When B on the Si site at the coincidence interface between B20 CoSi(001) and Ti-terminated TiN(111) (1.15 nm² of interface per solute atom, surface cell ratio 6:15, relative rotation 0°, residual TiN strain 1.5% / -2.4%) is calculated with r2SCAN meta-GGA (remark: not checked against measurements; an idealized interface, with no sites tried inside the TiN; the host has moments that may be an artifact; the interface was relaxed in a higher electronic state; the conductor would break within itself first), the E_seg at the TiN fracture surface vs. a bulk CoSi substitutional site (negative = bound) is 1.33 eV.
We ran r2SCAN meta-GGA on Co substituting for Si at the coincidence interface of B20 CoSi(001) with bcc Ta(110) (one antisite atom per 1.15 nm², matched at 6:15 surface cells, rotated by 1°, Ta strained by 2.7% and -3.2%) (remark: not checked against measurements; an idealized interface, with no sites tried inside the Ta; a lower structure may exist; the host has moments that may be an artifact; the interface was relaxed in a higher electronic state; the conductor would break within itself first) and found that its free-surface segregation energy in CoSi, antisite on the CoSi fracture surface, referenced to a bulk substitutional site (negative if bound) is -0.40 eV.
When B replacing Si at the commensurate interface of B20 CoSi(001) with O-terminated α-quartz SiO₂(0001) (1.54 nm² of interface per solute atom, surface cell ratio 8:7, relative rotation 0°, residual SiO₂ strain 2.9% / 1.8%) is calculated with r2SCAN meta-GGA (remark: not checked against measurements; an idealized interface, with no sites tried inside the SiO2; the partner has distorted; the host has moments that may be an artifact; the interface was relaxed in a higher electronic state; the conductor would break within itself first; the fracture surfaces are metastable; the bare oxygen-rich face may have a lower form), the free-surface segregation energy from a substitutional site in bulk CoSi (negative if bound), solute on the CoSi fracture surface is -1.45 eV.
When Cl substituting for Co at the coincidence interface of B20 CoSi(001) with Ta-terminated WC-type TaN(0001) (1.54 nm² of interface per solute atom, surface cell ratio 8:21, relative rotation 0°, residual TaN strain -0.5% / -1.5%) is calculated with r2SCAN meta-GGA (remark: not checked against measurements; an idealized interface, with no sites tried inside the TaN; the host has moments that may be an artifact; the interface was relaxed in a higher electronic state; the conductor would break within itself first), the E_seg at the TaN fracture surface vs. a bulk CoSi substitutional site (negative = bound) is -9.37 eV.